Relaxed structures from a DFT study of these cases:
- the etch step (*N)2SiF2 + H(g) → (*N)SiHF2 + *N• (H• breaking the Si-N back bond, from the Si side; once the site has reacted with 1 HF) on amorphous Si3N4 with 4.3 F and 4.3 NH per nm²
- the etch step H(g) → H (on the site's neighbour N), with the surface's Si-N parted (the first reaction of H• near the Si-N back bond of (*N)2SiF2; once the site has reacted with 1 HF) on amorphous Si3N4 with 4.3 F and 4.3 NH per nm²

They can include metastable forms, forms that only their symmetry keeps from distorting, and reference structures, such as a clean host or a free molecule. Many lattices were held, and may come from another functional. Learned potentials proposed many of the starting structures, and made any amorphous part.

A slab (6 F, 20 H, 41 N and 31 Si atoms, net moment 1 μB), relaxed in r2SCAN+rVV10 with the first 39 atoms held:
98
Lattice="10.7284 0 0 0.5929 10.8538 0 0 0 22.5" pbc="T T F"
H 2.188 4.547 6
H 5.754 2.33 6.18
H 10.494 4.261 6.169
H 3.997 7.335 6.398
H 6.981 8.052 6.418
H 3.483 2.948 6.589
H 6.258 10.457 6.727
H 5.228 4.859 6.786
Si 1.007 4.577 6.898
H 1.956 8.568 7.009
H 10.335 1.802 7.179
N 3.734 6.919 7.282
Si 5.192 1.868 7.478
N 3.711 2.662 7.536
N 8.811 6.255 7.483
H 2.967 10.382 7.474
N 5.474 0.144 7.553
H 8.732 0.884 7.606
H 11.187 8.916 7.608
N 0.959 6.191 7.706
Si 7.428 7.49 7.714
N 8.138 0.096 7.828
Si 4.791 5.75 7.882
Si 2.231 7.385 7.867
N 10.335 8.554 8.019
N 1.193 3.546 8.275
Si 10.277 6.88 8.401
N 3.258 10.443 8.433
Si 10.619 2.415 8.501
N 6.178 6.616 8.522
Si 6.697 0.455 8.707
N 6.376 2.136 8.839
Si 2.889 3.427 8.774
Si 9.291 9.658 8.783
Si 8.696 4.95 8.914
N 7.897 8.588 8.904
N 9.094 3.269 8.985
N 3.942 4.813 9.137
N 2.371 7.853 9.543
Si 2.259 0.789 9.642
N 0.539 1.16 9.593
Si 3.496 9.256 9.635
Si 7.465 3.053 9.803
N 9.805 5.965 9.793
N 7.268 4.751 9.859
N 3.069 2.271 10.005
N 4.999 8.634 10.019
Si 6.66 8.91 10.047
Si 6.435 6.203 10.205
N 9.666 10.442 10.302
N 7.12 10.53 10.349
Si 3.938 5.085 10.834
N 3.445 10.554 10.827
Si 10.494 0.293 10.9
Si 1.989 7.07 11.137
N 7.111 7.557 11.055
N 5.024 6.287 11.234
N 2.319 5.32 11.342
N 7.691 2.547 11.423
Si 10.067 5.78 11.455
Si 8.448 10.318 11.518
Si 3.701 2.441 11.599
N 4.692 3.788 11.605
Si 4.705 7.93 11.621
N 0.99 9.801 11.729
N 10.521 4.117 11.804
N 0.4 7.103 11.751
N 4.798 1.254 12.164
N 10.169 1.402 12.163
Si 9.317 2.865 12.194
N 3.055 8.028 12.151
Si 4.503 10.651 12.216
Si 1.443 4.162 12.38
N 8.989 8.867 12.414
Si 6.473 1.768 12.484
H 5.024 4.068 12.525
N 8.751 6.018 12.531
Si 7.959 7.505 12.505
Si 10.687 8.612 12.484
N 2.309 2.658 12.636
N 5.409 9.22 12.553
N 7.392 0.401 12.87
Si 2.2 9.428 12.91
H 10.135 0.952 13.072
H 8.736 5.447 13.368
N 3.227 10.732 13.437
H 5.558 9.081 13.548
F 6.283 2.741 13.731
F 8.926 3.16 13.713
F 1.367 4.823 13.834
F 7.075 7.527 13.84
H 8.022 10.797 13.769
Si 2.233 1.486 13.918
N 0.932 8.812 13.92
F 0.824 1.534 14.636
H 1.049 8.108 14.637
F 3.285 1.908 15.022
H 2.227 4.119 16.414

A slab (6 F, 20 H, 41 N and 31 Si atoms, net moment 1 μB), relaxed in r2SCAN+rVV10 with the first 39 atoms held:
98
Lattice="10.7284 0 0 0.5929 10.8538 0 0 0 22.5" pbc="T T F"
H 2.188 4.547 6
H 5.754 2.33 6.18
H 10.494 4.261 6.169
H 3.997 7.335 6.398
H 6.981 8.052 6.418
H 3.483 2.948 6.589
H 6.258 10.457 6.727
H 5.228 4.859 6.786
Si 1.007 4.577 6.898
H 1.956 8.568 7.009
H 10.335 1.802 7.179
N 3.734 6.919 7.282
Si 5.192 1.868 7.478
N 3.711 2.662 7.536
N 8.811 6.255 7.483
H 2.967 10.382 7.474
N 5.474 0.144 7.553
H 8.732 0.884 7.606
H 11.187 8.916 7.608
N 0.959 6.191 7.706
Si 7.428 7.49 7.714
N 8.138 0.096 7.828
Si 4.791 5.75 7.882
Si 2.231 7.385 7.867
N 10.335 8.554 8.019
N 1.193 3.546 8.275
Si 10.277 6.88 8.401
N 3.258 10.443 8.433
Si 10.619 2.415 8.501
N 6.178 6.616 8.522
Si 6.697 0.455 8.707
N 6.376 2.136 8.839
Si 2.889 3.427 8.774
Si 9.291 9.658 8.783
Si 8.696 4.95 8.914
N 7.897 8.588 8.904
N 9.094 3.269 8.985
N 3.942 4.813 9.137
N 2.371 7.853 9.543
Si 2.243 0.773 9.65
N 0.533 1.146 9.595
Si 3.492 9.256 9.639
Si 7.466 3.051 9.802
N 9.791 5.975 9.789
N 7.268 4.747 9.856
N 3.067 2.256 10.003
N 4.995 8.629 9.999
Si 6.659 8.914 10.053
Si 6.442 6.201 10.202
N 9.669 10.431 10.317
N 7.12 10.537 10.352
Si 3.923 5.091 10.83
Si 10.488 0.285 10.93
N 3.425 10.548 10.855
N 7.119 7.554 11.048
Si 1.964 7.073 11.1
N 5.032 6.274 11.225
N 2.285 5.351 11.259
N 7.672 2.544 11.426
Si 10.027 5.809 11.453
Si 8.442 10.316 11.537
Si 3.674 2.435 11.615
N 4.653 3.793 11.638
Si 4.704 7.914 11.599
N 11.106 7.119 11.725
N 10.467 4.152 11.797
N 0.997 9.807 11.787
N 3.054 7.973 12.127
N 4.755 1.25 12.199
N 10.107 1.4 12.177
Si 9.284 2.874 12.201
Si 1.401 4.212 12.279
Si 4.48 10.628 12.253
N 2.176 2.681 12.421
N 8.98 8.873 12.434
Si 6.441 1.754 12.485
H 5.034 4.08 12.534
N 8.729 6.039 12.547
Si 7.935 7.522 12.519
Si 10.672 8.608 12.502
N 5.437 9.203 12.497
N 7.305 0.36 12.876
Si 2.207 9.305 12.931
H 10.649 1.237 13.023
H 8.722 5.455 13.375
H 5.62 9.062 13.486
N 3.297 10.487 13.541
F 6.274 2.731 13.735
F 8.901 3.201 13.717
H 7.636 0.113 13.797
F 1.46 4.808 13.763
F 7.041 7.538 13.847
N 0.929 8.713 13.938
H 1.035 7.96 14.606
F 0.872 1.15 14.836
Si 2.373 0.615 14.88
H 3.304 1.739 14.999
F 3.036 10.61 16.211

A slab (6 F, 20 H, 41 N and 31 Si atoms, net moment 1 μB), relaxed in r2SCAN+rVV10 with the first 39 atoms held:
98
Lattice="10.7284 0 0 0.5929 10.8538 0 0 0 22.5" pbc="T T F"
H 2.188 4.547 6
H 5.754 2.33 6.18
H 10.494 4.261 6.169
H 3.997 7.335 6.398
H 6.981 8.052 6.418
H 3.483 2.948 6.589
H 6.258 10.457 6.727
H 5.228 4.859 6.786
Si 1.007 4.577 6.898
H 1.956 8.568 7.009
H 10.335 1.802 7.179
N 3.734 6.919 7.282
Si 5.192 1.868 7.478
N 3.711 2.662 7.536
N 8.811 6.255 7.483
H 2.967 10.382 7.474
N 5.474 0.144 7.553
H 8.732 0.884 7.606
H 11.187 8.916 7.608
N 0.959 6.191 7.706
Si 7.428 7.49 7.714
N 8.138 0.096 7.828
Si 4.791 5.75 7.882
Si 2.231 7.385 7.867
N 10.335 8.554 8.019
N 1.193 3.546 8.275
Si 10.277 6.88 8.401
N 3.258 10.443 8.433
Si 10.619 2.415 8.501
N 6.178 6.616 8.522
Si 6.697 0.455 8.707
N 6.376 2.136 8.839
Si 2.889 3.427 8.774
Si 9.291 9.658 8.783
Si 8.696 4.95 8.914
N 7.897 8.588 8.904
N 9.094 3.269 8.985
N 3.942 4.813 9.137
N 2.371 7.853 9.543
N 0.527 1.143 9.618
Si 2.24 0.791 9.662
Si 3.47 9.276 9.672
Si 7.474 3.053 9.795
N 9.796 5.952 9.78
N 7.269 4.751 9.858
N 3.059 2.27 9.992
N 4.981 8.674 10.05
Si 6.653 8.917 10.043
Si 6.436 6.203 10.202
N 9.719 10.375 10.33
N 7.159 10.522 10.343
Si 3.949 5.095 10.82
N 3.375 10.577 10.916
Si 10.535 0.234 10.972
Si 1.958 7.015 11.066
N 7.089 7.571 11.06
N 5.032 6.293 11.224
N 2.303 5.288 11.254
N 7.73 2.535 11.405
Si 10.038 5.756 11.437
Si 3.761 2.463 11.537
Si 8.47 10.28 11.523
N 4.747 3.81 11.559
Si 4.681 7.922 11.629
N 11.101 7.074 11.674
N 10.515 4.102 11.784
N 0.984 9.761 11.911
N 4.87 1.26 11.994
N 3.029 7.863 12.115
N 10.189 1.378 12.198
Si 9.337 2.839 12.189
Si 1.446 4.195 12.316
Si 4.491 10.724 12.293
Si 6.498 1.748 12.43
N 8.961 8.832 12.435
H 5.079 4.076 12.482
N 8.732 6.001 12.525
Si 7.927 7.484 12.511
Si 10.641 8.525 12.507
N 2.389 2.763 12.601
N 5.282 9.228 12.621
N 7.366 0.359 12.852
Si 2.176 9.109 13.046
H 10.329 1.011 13.132
H 8.681 5.394 13.333
H 5.562 9.068 13.581
F 6.285 2.701 13.694
F 8.932 3.154 13.704
H 7.6 0.056 13.785
N 3.074 0.393 13.768
F 1.367 4.867 13.773
F 7.015 7.488 13.828
N 0.825 8.486 13.977
Si 2.415 1.931 14.082
H 0.915 7.654 14.548
H 3.766 10.632 14.568
F 0.962 1.82 14.71
F 3.246 2.673 15.207

A slab (6 F, 20 H, 41 N and 31 Si atoms, net moment 1 μB), relaxed in r2SCAN+rVV10 with the first 39 atoms held:
98
Lattice="10.7284 0 0 0.5929 10.8538 0 0 0 22.5" pbc="T T F"
H 2.188 4.547 6
H 5.754 2.33 6.18
H 10.494 4.261 6.169
H 3.997 7.335 6.398
H 6.981 8.052 6.418
H 3.483 2.948 6.589
H 6.258 10.457 6.727
H 5.228 4.859 6.786
Si 1.007 4.577 6.898
H 1.956 8.568 7.009
H 10.335 1.802 7.179
N 3.734 6.919 7.282
Si 5.192 1.868 7.478
N 3.711 2.662 7.536
N 8.811 6.255 7.483
H 2.967 10.382 7.474
N 5.474 0.144 7.553
H 8.732 0.884 7.606
H 11.187 8.916 7.608
N 0.959 6.191 7.706
Si 7.428 7.49 7.714
N 8.138 0.096 7.828
Si 4.791 5.75 7.882
Si 2.231 7.385 7.867
N 10.335 8.554 8.019
N 1.193 3.546 8.275
Si 10.277 6.88 8.401
N 3.258 10.443 8.433
Si 10.619 2.415 8.501
N 6.178 6.616 8.522
Si 6.697 0.455 8.707
N 6.376 2.136 8.839
Si 2.889 3.427 8.774
Si 9.291 9.658 8.783
Si 8.696 4.95 8.914
N 7.897 8.588 8.904
N 9.094 3.269 8.985
N 3.942 4.813 9.137
N 2.371 7.853 9.543
Si 2.259 0.789 9.641
N 0.54 1.16 9.593
Si 3.495 9.257 9.636
Si 7.464 3.053 9.803
N 9.804 5.966 9.793
N 7.268 4.751 9.859
N 3.069 2.271 10.005
N 4.998 8.635 10.019
Si 6.66 8.91 10.047
Si 6.434 6.204 10.205
N 9.669 10.44 10.303
N 7.121 10.53 10.348
Si 3.936 5.086 10.834
N 3.444 10.555 10.827
Si 10.496 0.292 10.903
Si 1.987 7.07 11.137
N 7.11 7.558 11.056
N 5.023 6.288 11.233
N 2.317 5.321 11.342
N 7.689 2.548 11.423
Si 10.064 5.782 11.456
Si 8.449 10.32 11.518
Si 3.698 2.442 11.6
N 4.688 3.789 11.608
Si 4.706 7.931 11.622
N 0.991 9.804 11.739
N 10.519 4.119 11.806
N 0.397 7.105 11.751
N 4.795 1.255 12.165
N 10.166 1.404 12.162
Si 9.315 2.867 12.194
N 3.053 8.029 12.151
Si 4.499 10.652 12.217
Si 1.44 4.164 12.381
N 8.987 8.869 12.414
Si 6.47 1.769 12.485
H 5.02 4.07 12.527
N 8.748 6.02 12.532
Si 7.956 7.508 12.506
Si 10.685 8.614 12.485
N 2.305 2.659 12.635
N 5.408 9.223 12.552
N 7.391 0.403 12.871
Si 2.2 9.423 12.924
H 10.131 0.954 13.071
H 8.733 5.448 13.368
N 3.224 10.736 13.438
H 5.549 9.081 13.549
F 6.279 2.743 13.731
F 8.923 3.161 13.713
F 1.366 4.821 13.837
F 7.073 7.532 13.841
H 8.006 10.792 13.767
Si 2.225 1.488 13.918
N 0.924 8.81 13.927
F 0.813 1.528 14.63
H 1.039 8.103 14.641
H 3.673 8.16 14.881
F 3.269 1.915 15.027

A slab (6 F, 20 H, 41 N and 31 Si atoms, net moment 1 μB), relaxed in r2SCAN+rVV10 with the first 39 atoms held:
98
Lattice="10.7284 0 0 0.5929 10.8538 0 0 0 22.5" pbc="T T F"
H 2.188 4.547 6
H 5.754 2.33 6.18
H 10.494 4.261 6.169
H 3.997 7.335 6.398
H 6.981 8.052 6.418
H 3.483 2.948 6.589
H 6.258 10.457 6.727
H 5.228 4.859 6.786
Si 1.007 4.577 6.898
H 1.956 8.568 7.009
H 10.335 1.802 7.179
N 3.734 6.919 7.282
Si 5.192 1.868 7.478
N 3.711 2.662 7.536
N 8.811 6.255 7.483
H 2.967 10.382 7.474
N 5.474 0.144 7.553
H 8.732 0.884 7.606
H 11.187 8.916 7.608
N 0.959 6.191 7.706
Si 7.428 7.49 7.714
N 8.138 0.096 7.828
Si 4.791 5.75 7.882
Si 2.231 7.385 7.867
N 10.335 8.554 8.019
N 1.193 3.546 8.275
Si 10.277 6.88 8.401
N 3.258 10.443 8.433
Si 10.619 2.415 8.501
N 6.178 6.616 8.522
Si 6.697 0.455 8.707
N 6.376 2.136 8.839
Si 2.889 3.427 8.774
Si 9.291 9.658 8.783
Si 8.696 4.95 8.914
N 7.897 8.588 8.904
N 9.094 3.269 8.985
N 3.942 4.813 9.137
N 2.371 7.853 9.543
Si 2.245 0.773 9.649
N 0.535 1.141 9.587
Si 3.492 9.256 9.639
Si 7.467 3.049 9.802
N 9.79 5.976 9.789
N 7.268 4.745 9.858
N 3.063 2.259 10.007
N 4.995 8.628 9.999
Si 6.658 8.913 10.052
Si 6.442 6.2 10.202
N 9.661 10.438 10.319
N 7.117 10.535 10.349
Si 3.923 5.092 10.831
Si 10.485 0.285 10.92
N 3.426 10.548 10.855
N 7.119 7.553 11.047
Si 1.963 7.075 11.099
N 5.032 6.274 11.225
N 2.283 5.353 11.256
N 7.678 2.534 11.423
Si 10.025 5.813 11.454
Si 8.434 10.318 11.537
Si 3.671 2.435 11.621
N 4.644 3.796 11.646
Si 4.703 7.915 11.599
N 11.105 7.123 11.727
N 10.467 4.156 11.798
N 0.998 9.806 11.772
N 3.053 7.974 12.125
N 4.758 1.25 12.188
N 10.119 1.407 12.171
Si 9.282 2.875 12.196
Si 1.401 4.218 12.277
Si 4.483 10.63 12.253
N 2.164 2.679 12.419
N 8.976 8.875 12.432
Si 6.438 1.757 12.49
H 5.019 4.081 12.545
N 8.728 6.042 12.549
Si 7.933 7.524 12.519
Si 10.669 8.616 12.497
N 5.439 9.203 12.498
N 7.31 0.367 12.878
H 0.108 1.362 12.892
Si 2.208 9.311 12.919
H 8.719 5.457 13.375
H 5.615 9.06 13.488
N 3.295 10.486 13.535
F 6.276 2.747 13.726
F 8.905 3.208 13.713
H 7.592 0.08 13.802
F 1.462 4.808 13.763
F 7.041 7.54 13.848
N 0.926 8.735 13.934
H 1.031 7.99 14.612
Si 2.409 0.533 14.941
H 1.112 1.214 14.992
F 3.573 1.598 15.091
F 3.083 10.441 16.21

A slab (6 F, 20 H, 41 N and 31 Si atoms, net moment 1 μB), relaxed in r2SCAN+rVV10 with the first 39 atoms held:
98
Lattice="10.7284 0 0 0.5929 10.8538 0 0 0 22.5" pbc="T T F"
H 2.188 4.547 6
H 5.754 2.33 6.18
H 10.494 4.261 6.169
H 3.997 7.335 6.398
H 6.981 8.052 6.418
H 3.483 2.948 6.589
H 6.258 10.457 6.727
H 5.228 4.859 6.786
Si 1.007 4.577 6.898
H 1.956 8.568 7.009
H 10.335 1.802 7.179
N 3.734 6.919 7.282
Si 5.192 1.868 7.478
N 3.711 2.662 7.536
N 8.811 6.255 7.483
H 2.967 10.382 7.474
N 5.474 0.144 7.553
H 8.732 0.884 7.606
H 11.187 8.916 7.608
N 0.959 6.191 7.706
Si 7.428 7.49 7.714
N 8.138 0.096 7.828
Si 4.791 5.75 7.882
Si 2.231 7.385 7.867
N 10.335 8.554 8.019
N 1.193 3.546 8.275
Si 10.277 6.88 8.401
N 3.258 10.443 8.433
Si 10.619 2.415 8.501
N 6.178 6.616 8.522
Si 6.697 0.455 8.707
N 6.376 2.136 8.839
Si 2.889 3.427 8.774
Si 9.291 9.658 8.783
Si 8.696 4.95 8.914
N 7.897 8.588 8.904
N 9.094 3.269 8.985
N 3.942 4.813 9.137
N 2.371 7.853 9.543
Si 2.259 0.789 9.641
N 0.539 1.159 9.594
Si 3.495 9.257 9.636
Si 7.464 3.053 9.803
N 9.804 5.966 9.793
N 7.267 4.751 9.858
N 3.069 2.271 10.005
N 4.998 8.636 10.019
Si 6.661 8.91 10.047
Si 6.434 6.204 10.205
N 9.67 10.438 10.303
N 7.122 10.53 10.348
Si 3.936 5.087 10.833
N 3.445 10.555 10.827
Si 10.497 0.29 10.904
Si 1.986 7.071 11.136
N 7.11 7.558 11.056
N 5.023 6.287 11.233
N 2.317 5.322 11.341
N 7.69 2.547 11.423
Si 10.064 5.781 11.456
Si 8.449 10.319 11.518
Si 3.699 2.442 11.599
N 4.689 3.789 11.607
Si 4.705 7.931 11.621
N 0.397 7.104 11.75
N 0.992 9.802 11.743
N 10.519 4.119 11.805
N 3.054 8.028 12.15
N 4.796 1.255 12.163
N 10.166 1.403 12.163
Si 9.316 2.866 12.194
Si 4.501 10.653 12.214
Si 1.441 4.165 12.38
N 8.986 8.869 12.415
Si 6.471 1.769 12.484
H 5.021 4.07 12.526
N 8.748 6.02 12.532
Si 7.956 7.507 12.506
Si 10.684 8.612 12.485
N 2.306 2.66 12.635
N 5.407 9.222 12.553
N 7.391 0.403 12.871
Si 2.201 9.418 12.93
H 10.134 0.955 13.073
H 8.733 5.448 13.367
N 3.222 10.74 13.435
H 5.544 9.081 13.55
F 6.279 2.744 13.73
F 8.923 3.161 13.713
F 1.368 4.826 13.835
F 7.071 7.528 13.84
H 8.007 10.792 13.767
Si 2.226 1.493 13.919
N 0.921 8.805 13.929
F 0.814 1.534 14.632
H 1.035 8.098 14.643
H 3.589 8.507 14.875
F 3.271 1.919 15.027
